PBEsol run on TaRhCo [P63/mmc, #194], +1.5% equibiaxial strain in (0001) finished: wavenumber of the lowest-lying optical phonon at the Brillouin zone centre (negative if imaginary) = 74.43 cm^-1
vdW-DF3-opt1 run on ordered Ba2Sn0.5Ge0.5Se0.5S3.5 [P1, #1] finished: calculated band gap = 1.82 eV